Relaxed structures from a DFT study of Mn on Al's site at the As core of the 90° Shockley partial in AlAs (F-43m)

They can include metastable forms and reference structures, such as a clean host or a free molecule. Learned potentials proposed many of the starting structures, and made any amorphous part.

The defect in the dipole's cell (Al287As288Mn, charge -3, net moment 5 μB), relaxed in r2SCAN:
576
Lattice="19.6482 -19.728 0.0167 22.0094 19.728 -0.0284 0 0 16.0645" pbc="T T T"
As 20.434 -16.861 0.024
Al 22.73 -16.034 0.021
As 15.687 -13.555 0.021
As 22.63 -13.574 0.01
Al 18.006 -12.739 0.017
As 17.975 -10.273 0.009
As 11.002 -10.242 0.022
Al 20.295 -9.457 0.004
As 20.324 -6.998 0.001
Al 29.479 -6.256 0.002
Al 8.604 -6.129 0.02
As 8.51 -3.672 0.022
Al 3.802 -2.872 0.019
As 38.147 -0.412 0.02
Al 1.098 0.408 0.032
Al 7.93 0.398 0.042
As 35.468 2.862 0.032
Al 37.783 3.7 0.007
Al 16.7 3.762 -0.009
As 23.659 6.145 -0.009
As 30.708 6.14 0.016
As 16.76 6.205 -0.002
Al 26.001 6.941 -0.002
Al 19.059 7.006 -0.008
Al 33.026 6.997 0.012
As 26.011 9.419 -0.003
As 19.064 9.46 0.001
Al 14.442 10.26 0.018
Al 21.368 10.279 -0.006
Al 28.333 10.262 0.009
As 21.314 12.739 -0.003
As 28.295 12.733 -0.003
Al 16.671 13.56 0.018
Al 23.622 13.557 -0.007
As 23.502 16.017 -0.01
Al 18.818 16.861 0.01
As 36.194 -3.716 0.057
Al 31.671 -2.847 0.085
As 3.437 -0.424 0.082
As 31.525 -0.414 0.095
Al 35.763 0.385 0.115
Al 30.766 3.652 0.082
As 14.392 12.708 0.06
Al 13.976 0.618 0.246
Al 11.653 0.607 1.358
Al 24.419 0.342 1.843
As 12.25 -3.575 1.86
As 10.977 2.934 1.919
As 16.978 -16.845 2.035
Al 19.283 -16.024 2.032
As 19.176 -13.564 2.023
As 26.07 -13.532 1.989
Al 14.504 -12.732 2.032
Al 21.483 -12.747 2.017
As 14.489 -10.252 2.019
As 21.442 -10.29 2.011
As 28.338 -10.28 1.988
Al 23.747 -9.464 2.008
Al 30.652 -9.505 1.998
Al 9.829 -9.402 2.037
Al 16.819 -9.436 2.02
As 30.626 -7.077 1.999
As 16.852 -6.969 2.02
As 23.762 -7.017 2.004
As 9.835 -6.905 2.026
Al 19.189 -6.157 2.011
Al 26.069 -6.203 1.999
Al 12.185 -6.059 1.955
As 26.125 -3.768 1.978
As 5.023 -3.678 2.034
As 19.315 -3.698 2.014
Al 21.66 -2.864 1.99
Al 28.42 -2.943 2.004
Al 14.695 -2.814 1.982
As 22.021 -0.422 1.982
Al 17.546 0.409 2.022
Al 39.312 0.422 2.001
As 24.757 2.818 1.965
As 4.231 2.863 2.007
As 17.782 2.871 1.997
Al 27.166 3.565 1.953
Al 34.226 3.645 2.049
Al 6.494 3.75 1.966
Al 20.095 3.696 1.992
Al 13.244 3.798 1.965
As 27.184 6.073 1.98
As 34.196 6.141 2.015
As 13.302 6.233 1.996
As 20.189 6.161 1.997
Al 29.519 6.93 2.032
Al 8.72 7.011 1.953
Al 15.607 7.004 2.002
Al 22.507 6.982 1.994
As 15.605 9.449 2.012
As 22.526 9.449 2
As 29.522 9.431 2.015
Al 17.9 10.274 2.005
Al 24.847 10.269 1.999
As 17.846 12.727 2.009
As 24.806 12.738 2.002
Al 20.138 13.557 2.003
Al 27.125 13.584 2.006
As 20.015 16.012 1.997
Al 22.304 16.844 1.994
As 21.99 19.3 1.998
Al 32.875 -6.153 2.068
As 32.778 -3.693 2.13
Al 7.348 -2.797 2.064
Al 35.046 -2.811 2.065
As 28.989 -0.608 2.115
As 15.268 -0.421 2.057
As 34.548 -0.42 2.083
Al 4.643 0.416 2.064
As 31.91 2.785 2.09
As 7.024 -0.347 2.183
Mn 31.727 0.23 2.484
As 11.793 -0.388 3.674
Al 11.194 -2.759 3.929
Al 27.711 0.351 3.866
Al 35.874 0.405 3.919
Al 9.873 3.783 3.95
As 20.444 -16.859 4.039
Al 22.743 -16.034 4.036
As 15.699 -13.55 4.035
As 22.632 -13.577 4.025
Al 24.93 -12.752 4.014
Al 18.016 -12.735 4.031
As 10.992 -10.269 4.04
As 17.983 -10.272 4.024
As 24.881 -10.304 4.012
Al 20.302 -9.455 4.019
Al 27.185 -9.503 4.001
Al 13.314 -9.397 4.019
As 27.17 -7.074 4.005
As 20.333 -6.996 4.015
As 13.33 -6.906 3.997
Al 29.486 -6.344 4.019
Al 22.649 -6.164 4.008
Al 15.689 -6.12 4.026
Al 8.676 -6.011 4.037
As 29.451 -3.947 3.991
As 15.789 -3.653 4.034
As 22.765 -3.71 4.004
As 36.245 -3.734 4.018
As 8.706 -3.493 4.043
Al 3.781 -2.88 4.032
Al 18.174 -2.85 4.016
Al 25.092 -2.887 3.986
As 3.443 -0.427 4.026
As 25.379 -0.437 3.96
As 38.228 -0.414 4.016
Al 1.119 0.413 4.017
Al 14.092 0.393 4.032
Al 20.917 0.413 4.005
As 28.272 2.785 4.015
As 14.334 2.865 3.957
As 21.235 2.868 3.994
As 35.5 2.87 4.033
As 7.572 3.009 4
Al 16.635 3.691 3.994
Al 23.587 3.675 3.96
Al 37.806 3.71 4.017
As 23.67 6.15 3.991
As 9.865 6.227 3.955
As 16.728 6.153 4.005
Al 12.163 7.021 3.998
Al 19.034 6.976 4.002
Al 26.01 6.956 3.976
Al 32.999 6.961 4.018
As 19.05 9.435 4.006
As 26.032 9.443 3.998
As 12.15 9.455 4.002
Al 14.45 10.261 4.011
Al 21.355 10.264 4.006
Al 28.358 10.306 4.01
As 14.411 12.703 4.019
As 21.305 12.725 4.008
As 28.355 12.799 4.008
Al 16.693 13.546 4.016
Al 23.612 13.548 4.006
As 23.487 16.007 4.002
Al 18.859 16.857 4.006
As 18.567 -0.409 4.072
Al 30.708 3.553 4.06
As 30.671 6.072 4.062
Al 31.647 -3.005 4.235
Al 8.047 0.608 4.276
As 31.171 -0.645 4.899
Al 10.368 0.601 5.384
As 28.847 -0.639 5.79
As 10.989 2.933 5.935
As 19.177 -13.565 6.042
As 26.068 -13.533 6.037
Al 14.516 -12.723 6.037
Al 21.486 -12.747 6.036
As 21.444 -10.288 6.03
As 28.339 -10.287 6.01
As 14.491 -10.249 6.024
Al 23.75 -9.462 6.018
Al 30.65 -9.507 6.034
Al 9.826 -9.404 6.042
Al 16.823 -9.439 6.029
As 30.644 -7.08 6.039
As 16.858 -6.977 6.021
As 23.765 -7.012 6.018
As 9.833 -6.908 6.042
Al 19.193 -6.16 6.021
Al 26.077 -6.219 6.013
Al 12.18 -6.059 6.024
As 26.137 -3.776 6.01
As 4.998 -3.708 6.031
As 19.321 -3.703 6.015
As 12.239 -3.571 6.024
Al 28.452 -3.051 5.987
Al 21.662 -2.869 6.009
Al 35.123 -2.922 6.032
Al 7.311 -2.814 6.034
As 34.87 -0.459 5.961
As 22.011 -0.422 6.015
Al 24.335 0.423 5.971
Al 39.358 0.425 6.007
As 4.221 2.868 6.034
As 17.757 2.87 6.008
As 24.7 2.874 5.998
Al 6.493 3.747 6.034
Al 13.278 3.727 5.975
Al 20.083 3.689 5.997
Al 27.07 3.676 5.968
Al 34.304 3.686 6.049
As 27.148 6.15 6.007
As 13.298 6.179 5.991
As 20.182 6.156 6.009
As 34.206 6.161 6.03
Al 8.721 7.001 5.976
Al 15.597 6.989 6.01
Al 22.503 6.972 5.999
Al 29.493 6.965 6.029
As 15.6 9.439 6.016
As 22.52 9.439 6.011
As 29.512 9.455 6.025
Al 17.902 10.254 6.015
Al 24.841 10.255 6.006
As 17.856 12.704 6.012
As 24.795 12.722 6.011
Al 20.146 13.549 6.018
Al 27.112 13.563 6.01
As 20.029 16.008 6.012
Al 22.319 16.845 6.017
As 22.049 19.308 6.02
As 16.98 -16.848 6.056
Al 19.289 -16.027 6.051
Al 32.944 -6.29 6.079
As 32.911 -3.867 6.128
Al 14.653 -2.791 6.06
As 6.748 -0.414 6.107
Al 4.474 0.405 6.074
Al 17.375 0.422 6.064
As 31.982 2.815 6.138
As 14.987 -0.345 6.181
Al 32.625 0.42 6.484
As 10.218 -0.406 7.684
Al 27.89 0.402 7.85
Al 10.827 -2.786 7.939
As 25.506 -0.422 7.935
Al 9.89 3.761 7.95
As 22.64 -13.566 8.044
Al 18.008 -12.738 8.049
Al 24.928 -12.705 8.031
As 17.976 -10.272 8.042
As 24.898 -10.257 8.028
Al 20.298 -9.452 8.037
Al 27.211 -9.46 8.017
Al 13.319 -9.429 8.035
As 13.358 -6.953 8.01
As 20.33 -6.99 8.034
As 27.226 -7.011 8.021
Al 22.652 -6.163 8.026
Al 29.54 -6.223 8.036
Al 15.707 -6.147 8.031
As 29.606 -3.766 8.023
As 36.267 -3.79 8.031
As 15.838 -3.69 8.025
As 22.771 -3.702 8.022
Al 18.199 -2.867 8.027
Al 25.098 -2.87 8.003
As 18.571 -0.424 8.02
As 38.277 -0.435 8.023
Al 20.894 0.422 8.006
Al 35.956 0.377 7.956
As 28.251 2.846 7.972
As 7.634 2.872 8.014
As 21.208 2.875 8.016
As 14.417 3.015 8.01
Al 23.549 3.698 8.006
Al 37.806 3.701 8.04
Al 16.702 3.765 8.021
As 30.656 6.115 8.045
As 9.86 6.202 7.978
As 16.759 6.21 8.023
As 23.646 6.162 8.02
Al 12.167 6.976 8.003
Al 19.061 7.005 8.023
Al 25.981 6.97 8.018
Al 32.993 6.964 8.033
As 12.158 9.41 8.01
As 26.001 9.439 8.026
As 19.062 9.459 8.029
Al 14.46 10.215 8.041
Al 21.37 10.271 8.026
Al 28.327 10.272 8.033
As 21.314 12.732 8.03
As 28.291 12.74 8.027
Al 16.711 13.494 8.027
Al 23.625 13.549 8.027
As 23.506 16.01 8.027
Al 18.875 16.827 8.028
As 20.447 -16.859 8.062
Al 22.74 -16.029 8.056
As 15.685 -13.559 8.052
As 10.987 -10.267 8.056
Al 8.601 -6.126 8.052
As 8.507 -3.67 8.055
Al 3.805 -2.876 8.055
As 3.455 -0.426 8.125
Al 1.126 0.412 8.083
Al 7.927 0.397 8.076
As 35.491 2.826 8.058
Al 30.654 3.624 8.068
As 14.429 12.652 8.076
Al 31.926 -3.019 8.185
Al 13.977 0.618 8.278
As 32.511 -0.63 8.732
Al 11.653 0.606 9.39
As 12.249 -3.575 9.891
As 34.772 -0.611 9.87
As 28.783 -0.483 9.887
As 26.07 -13.534 10.023
Al 21.488 -12.74 10.049
As 14.472 -10.28 10.049
As 21.45 -10.281 10.042
As 28.336 -10.288 10.021
Al 23.757 -9.451 10.038
Al 30.652 -9.533 10.029
As 30.637 -7.107 10.03
As 23.78 -6.997 10.032
Al 19.184 -6.161 10.043
Al 26.093 -6.188 10.023
Al 12.183 -6.06 9.986
As 19.313 -3.698 10.044
As 26.179 -3.731 10.009
Al 21.657 -2.863 10.028
Al 28.492 -2.945 10.011
Al 14.693 -2.813 10.016
As 22.005 -0.413 10.012
Al 24.364 0.413 9.968
Al 39.325 0.424 10.045
As 4.233 2.862 10.044
As 10.978 2.932 9.952
As 17.782 2.877 10.033
As 24.707 2.866 10.011
Al 34.198 3.569 10.049
Al 6.495 3.748 10
Al 20.094 3.703 10.039
Al 27.08 3.663 10.006
Al 13.246 3.793 9.998
As 27.151 6.139 10.026
As 34.152 6.077 10.037
As 13.305 6.227 10.03
As 20.187 6.166 10.037
Al 8.719 7.004 9.985
Al 15.612 6.993 10.038
Al 22.507 6.981 10.041
As 22.522 9.448 10.042
As 29.513 9.45 10.042
Al 17.905 10.26 10.044
Al 24.845 10.266 10.044
As 24.803 12.736 10.043
Al 20.146 13.543 10.043
Al 27.122 13.583 10.042
As 20.023 16.001 10.044
Al 22.311 16.838 10.035
As 21.997 19.295 10.043
As 16.99 -16.847 10.068
Al 19.296 -16.021 10.067
As 19.179 -13.561 10.055
Al 14.477 -12.768 10.059
Al 16.807 -9.451 10.051
Al 9.826 -9.401 10.065
As 16.846 -6.979 10.052
As 9.834 -6.906 10.057
Al 32.93 -6.321 10.123
As 5.021 -3.679 10.072
Al 35.141 -3.043 10.062
Al 7.346 -2.798 10.1
As 15.268 -0.419 10.091
Al 4.645 0.415 10.11
Al 17.545 0.414 10.06
As 31.763 2.781 10.12
Al 29.494 6.96 10.056
As 15.61 9.435 10.055
As 17.853 12.712 10.054
As 32.889 -3.899 10.22
As 7.024 -0.349 10.222
Al 31.024 0.402 10.343
As 11.794 -0.388 11.706
Al 27.687 0.4 11.872
Al 24.929 -12.75 12.046
As 24.881 -10.301 12.043
Al 20.299 -9.458 12.049
Al 27.184 -9.501 12.032
Al 13.314 -9.401 12.049
As 27.17 -7.067 12.033
As 20.333 -6.998 12.043
As 13.33 -6.909 12.026
Al 29.486 -6.347 12.032
Al 22.65 -6.162 12.038
As 29.472 -3.939 12.003
As 22.768 -3.707 12.029
Al 25.095 -2.882 12.019
Al 11.194 -2.759 11.961
As 25.38 -0.427 12.013
As 38.129 -0.425 11.998
Al 35.752 0.406 12.008
As 28.239 2.821 12.022
As 14.335 2.865 11.993
As 21.236 2.869 12.042
As 35.467 2.857 12.042
As 7.572 3.006 12.033
Al 16.636 3.692 12.035
Al 37.798 3.693 12.035
Al 9.873 3.779 11.982
As 23.669 6.148 12.044
As 9.864 6.222 11.987
As 16.728 6.153 12.047
Al 12.162 7.012 12.032
Al 19.034 6.978 12.047
As 12.149 9.444 12.038
As 26.031 9.44 12.049
As 28.354 12.799 12.042
Al 23.61 13.547 12.049
As 23.482 16.007 12.049
Al 18.852 16.846 12.047
As 20.446 -16.86 12.076
Al 22.745 -16.033 12.07
As 15.683 -13.567 12.062
As 22.631 -13.576 12.057
Al 18.006 -12.744 12.06
As 10.991 -10.272 12.066
As 17.978 -10.28 12.053
Al 15.689 -6.121 12.057
Al 8.676 -6.011 12.069
As 36.248 -3.762 12.113
As 15.789 -3.654 12.065
As 8.706 -3.494 12.076
Al 3.777 -2.882 12.072
Al 18.174 -2.85 12.05
As 3.431 -0.429 12.069
As 18.573 -0.408 12.106
Al 1.102 0.41 12.069
Al 14.092 0.393 12.066
Al 20.925 0.414 12.063
Al 30.645 3.637 12.123
Al 23.589 3.673 12.056
As 30.653 6.122 12.081
Al 26.008 6.954 12.059
Al 32.998 6.959 12.051
As 19.047 9.439 12.055
Al 14.458 10.222 12.07
Al 21.354 10.264 12.051
Al 28.355 10.308 12.051
As 14.426 12.654 12.114
As 21.301 12.726 12.056
Al 16.699 13.515 12.072
Al 31.698 -3.061 12.2
Al 8.049 0.607 12.312
As 31.176 -0.65 12.551
Al 10.37 0.601 13.418
As 28.926 -0.654 13.671
As 28.334 -10.288 14.041
Al 23.744 -9.466 14.048
As 23.757 -7.016 14.046
Al 26.066 -6.211 14.041
As 26.109 -3.769 14.04
As 19.323 -3.705 14.043
Al 28.425 -3.056 14.001
Al 21.665 -2.869 14.049
As 22.043 -0.43 14.049
As 10.989 2.933 13.969
As 17.759 2.867 14.046
Al 13.277 3.729 14.01
Al 20.086 3.685 14.046
As 13.297 6.18 14.028
As 20.183 6.153 14.049
Al 8.719 7.001 14.006
Al 22.505 6.97 14.049
Al 27.114 13.56 14.047
As 21.97 19.311 14.047
As 16.956 -16.853 14.082
Al 19.272 -16.035 14.079
As 19.166 -13.572 14.071
As 26.066 -13.534 14.068
Al 21.477 -12.753 14.065
Al 14.521 -12.719 14.072
As 21.437 -10.293 14.059
As 14.494 -10.245 14.054
Al 30.643 -9.502 14.061
Al 9.83 -9.404 14.074
Al 16.825 -9.438 14.06
As 30.62 -7.074 14.067
As 16.86 -6.976 14.051
As 9.835 -6.908 14.072
Al 19.195 -6.161 14.052
Al 32.906 -6.249 14.123
Al 12.182 -6.058 14.054
As 5 -3.71 14.066
As 12.24 -3.57 14.055
Al 35.059 -2.909 14.099
Al 7.312 -2.815 14.067
Al 14.656 -2.791 14.092
As 6.748 -0.415 14.14
As 34.812 -0.447 14.056
Al 4.474 0.405 14.107
Al 17.379 0.419 14.1
Al 24.41 0.351 14.136
Al 39.242 0.41 14.053
As 24.741 2.827 14.059
As 4.222 2.867 14.067
As 31.974 2.873 14.095
Al 27.13 3.591 14.082
Al 6.494 3.747 14.065
Al 34.294 3.702 14.078
As 27.171 6.092 14.067
As 34.214 6.176 14.058
Al 15.597 6.986 14.056
Al 29.498 6.966 14.09
As 15.6 9.435 14.08
As 22.522 9.437 14.052
As 29.514 9.455 14.061
Al 17.896 10.265 14.065
Al 24.843 10.254 14.053
As 17.844 12.72 14.085
As 24.797 12.721 14.05
Al 20.134 13.562 14.062
As 20.005 16.024 14.068
Al 22.298 16.853 14.056
As 32.831 -3.816 14.198
As 14.989 -0.345 14.214
Al 32.536 0.452 14.226
As 10.22 -0.407 15.716
Al 27.189 -9.479 16.048
As 13.365 -6.941 16.041
Al 10.829 -2.787 15.971
Al 25.065 -2.815 16.046
As 25.694 -0.475 16.003
Al 29.134 0.315 15.965
Al 20.913 0.405 16.039
As 28.448 2.746 16.023
As 7.635 2.874 16.046
As 14.414 3.015 16.043
Al 9.89 3.766 15.982
As 9.86 6.208 16.01
Al 12.165 6.991 16.036
As 12.151 9.428 16.043
Al 24.918 -12.716 16.062
As 24.881 -10.274 16.059
Al 13.332 -9.413 16.067
As 27.178 -7.044 16.052
Al 22.643 -6.172 16.06
Al 15.714 -6.141 16.063
As 29.465 -3.835 16.055
As 15.843 -3.686 16.056
As 22.761 -3.724 16.052
Al 18.206 -2.867 16.058
As 18.581 -0.427 16.05
As 21.228 2.862 16.05
Al 23.583 3.674 16.05
